Calculated properties

When a polycrystalline fluorite CoSi2 interconnect line with no liner (trench AR 2, 295 K, non-specular walls, grains one line-width long) is calculated with r2SCAN + a Boltzmann-Landauer line model (remark: not checked against measurements; some of the line model's inputs missed their lab checks; the comparison may favor copper; the grain boundaries' resistance may not be converged; a grain boundary is taken without spin, though a magnetic state lies lower; the grain boundaries' resistance may depend on the cell), the R/R_Cu for a Cu reference with 2 nm liner at 10 nm trench width is 1.80, the R/R_Cu for a Cu reference with 2 nm liner at 20 nm trench width is 3.19 and the R/R_Cu for a Cu reference with 2 nm liner at 50 nm trench width is 4.34.